Calculated properties

We ran RPBE on a Si DB backed by three C atoms near the interface of SiO2 with the polar faces of 4H-SiC, interface model 3 (0.6 Å into the 4H-SiC from interface 1, the Si face, (0001), of 4H-SiC against SiO2, total charge 0, reaction: Si• + NH3 → Si-NH2 + H) (remark: one path at one site in one model; the bonds that change differ from those named; the released atom ends up bonded, not free; not checked against measurements) and found that its energy of the initial state relative to the neutral dangling bond alone and NH3 in the gas is -0.31 eV, its energy of the transition state relative to the neutral dangling bond alone and NH3 in the gas is 0.41 eV and its energy of the final state relative to the neutral dangling bond alone and NH3 in the gas is -1.01 eV. We ran RPBE on a Ga dangling bond back-bonded to three As atoms near the Al2O3/In0.5Ga0.5As(110) interface (1.2 Å into the In0.5Ga0.5As from interface 1, the upper (110) face of In0.5Ga0.5As against Al2O3, total charge 0, reaction: Ga• + NH3 → Ga-NH2 + H) (remark: one path at one site in one model; the released atom ends up bonded, not free; not checked against measurements) and found that its energy of the initial state relative to the neutral dangling bond alone and NH3 in the gas is 0.81 eV and its energy of the transition state relative to the neutral dangling bond alone and NH3 in the gas is 1.83 eV.